First-principles data

tetragonal BaTiO$_3$(001) thin film (space group P4mm) with platinum (001) top and bottom electrodes shorted together, 17 cation planes thick, ending in BaO, fcc Pt strained to fit the film, abrupt single-domain model, with La in place of all the outermost cations at its top interface, polarized away from the top interface, reached by spontaneous reversal from the opposite polarity, at the interface that the polarization points toward by r2SCAN+rVV10 (remark: not checked against measurements) -> d$_{int}$ (last cation plane of the film to first plane of the electrode) 3.14 Å, electrode rumpling (first atomic layer) 0.07 Å, Bader charge per unit area of the electrode half nearer the interface -1.65 e/nm², ⟨q$_{Bader}$⟩ of the film's outermost O atoms -1.23 e, greatest out-of-plane protrusion of the film's O atoms past its interfacial cation layer -0.16 Å
short-circuited W(110)/Pca2_1-Hf$_{0.5}$Zr$_{0.5}$O$_2$(001)/W(110) heterostructure, 8 cation planes thick, ordered alloy, bcc W strained to fit the film, abrupt single-domain model, polarization counted from cubic fluorite, with Ti in place of the metal of the electrode's first plane at its top interface, polarized toward the top interface, at the interface that the polarization points toward by r2SCAN+rVV10 (remark: not checked against measurements; the film reconstructed here) -> d$_{int}$ (last cation plane of the film to first plane of the electrode) 2.61 Å, electrode rumpling (first atomic layer) 0.43 Å, Bader charge per unit area of the electrode half nearer the interface 5.82 e/nm², ⟨q$_{Bader}$⟩ of the film's outermost O atoms -1.41 e, greatest out-of-plane protrusion of the film's O atoms past its interfacial cation layer 1.50 Å
a shorted capacitor of polar (Pca21) Hf0.5Zr0.5O2 (111) between Pt(111) electrodes, 6 cation planes thick, ordered alloy, fcc Pt strained to fit the film, abrupt single-domain model, polarization counted from cubic fluorite, with W in place of all the outermost cations and 1 O added for each outermost cation at its top interface, polarized toward the top interface, at the interface that the polarization points toward by r2SCAN+rVV10 (remark: not checked against measurements; an electrode reconstructed; the film became distorted at an interface; the film reconstructed here) -> d$_{int}$ (last cation plane of the film to first plane of the electrode) 3.69 Å, electrode rumpling (first atomic layer) 0.11 Å, Bader charge per unit area of the electrode half nearer the interface 2.30 e/nm², ⟨q$_{Bader}$⟩ of the film's outermost O atoms -0.90 e, greatest out-of-plane protrusion of the film's O atoms past its interfacial cation layer 1.74 Å
short-circuited Mo(110)/Pca2_1-Hf$_{0.5}$Zr$_{0.5}$O$_2$(001)/Mo(110) heterostructure, 8 cation planes thick, ordered alloy, bcc Mo strained to fit the film, abrupt single-domain model, polarization counted from cubic fluorite, with Sr in place of all the outermost cations and 1 O removed for each outermost cation at its top interface, polarized away from the top interface, at the interface that the polarization points away from by r2SCAN+rVV10 (remark: not checked against measurements; the film reconstructed here) -> d$_{int}$ (last cation plane of the film to first plane of the electrode) 3.23 Å, electrode rumpling (first atomic layer) 0.17 Å, Bader charge per unit area of the electrode half nearer the interface 1.07 e/nm²